Simulation summary

Within DFT-LDA, Ca and Ti co-doped wurtzite AlN (16.7% and 16.7% of cation sites, respectively) ((0001) film at -3% biaxial strain, one quasi-random Al32Ca8Ti8N48 cell, lowest unconstrained path found for polarization reversal in 48 formula units) (remark: not checked against measurements) is found to have an activation barrier for ferroelectric switching of 62.4 meV per formula unit.
the gas-phase ion-pair formation e⁻ + Ti(SiH3)(NMe2)3 → Ti(NMe2)3⁺ + SiH3⁻ + e⁻ was studied in ωB97M-V//ωB97X-D3(BJ) (remark: not checked against measurements), where its thermodynamic threshold energy at 0 K equals 6.70 eV.
The reaction GaCl(g) + H* → GaHCl* (insertion in a surface bond) at a surface N atom on H-covered AlN(000-1) (H on three top atoms in four, 1.00 nm² cell) was studied in r2SCAN+rVV10 (remark: its k-points omit Γ, so the gap may be too wide), where its ε_HOMO of the starting slab relative to the vacuum level equals -4.29 eV and its position of the initial slab's lowest empty electronic state relative to E_vac equals -0.70 eV.
a CuInP2S6-type monolayer of AgBiP2S6 (in a form with no polar shift, on its own relaxed lattice) was studied in r²SCAN (remark: not checked against measurements; it has no polar well), where its relative energy with respect to the polar structure equals -0.02 meV per 10-atom cell.